DFT results

According to PBEsol on r²SCAN+rVV10 geometries, an M-phase (P21/c) ZrO2 (-111) film with 3 layers of metal ions and vacuum on both sides (each surface carrying 4 added H2O per 44 Å²) (remark: the same calculation in r2SCAN+rVV10 missed its lab check) has a surface energy (mean of both faces, relative to the crystal and free H2O at 0 K) of -0.49 J/m2 and an energy change from the bare film (per H2O taken up, negative if favorable) of -1.088 eV.
According to r²SCAN+rVV10, a free-standing (001) film of 6 cation layers cut from antipolar orthorhombic (Pbca) HfO2 (indexed on a 10.0 × 5.2 × 5.0 Å cell, with 2 × (O replaced by 2 F) on each face per 52 Å² cell) (remark: not checked against measurements) has a surface energy (mean of both faces, relative to the crystal and free HF and H2O at 0 K) of 0.52 J/m2, an energy relative to the bulk monoclinic (P21/c) phase and free HF and H2O at 0 K of 163.9 meV per cation, an energy of the crystal that it was cut from relative to the bulk monoclinic (P21/c) phase of 24.0 meV per cation, an energy change from the bare film (per O replaced by 2 F, taking up HF and giving off H2O, negative if favorable) of -2.748 eV, a magnitude of the difference between its faces' vacuum levels of 0.00 eV and a change in ionisation energy from the bare film (from the bulk band edge, mean of both faces) of 1.27 eV.
At the r²SCAN on r²SCAN+rVV10 geometries level, a free-standing (111) film of 8 cation layers cut from polar orthorhombic (Pca21) Hf0.5Zr0.5O2 (polar axis c, Hf and Zr in alternate planes, with 4 H2O taken up on each face and 1 × (H⁺ taken off on the positive face and H⁺ added on the negative face) per 45 Å² cell) (remark: not checked against measurements) shows a surface energy (mean of both faces, relative to the crystal and free H2O at 0 K) of -0.33 J/m2, an energy relative to the bulk monoclinic (P21/c) phase and free H2O at 0 K of -3.4 meV per cation, an energy of the crystal that it was cut from relative to the bulk monoclinic (P21/c) phase of 54.6 meV per cation and an energy change from the bare film (per cell, taking up H2O, negative if favorable) of -10.353 eV.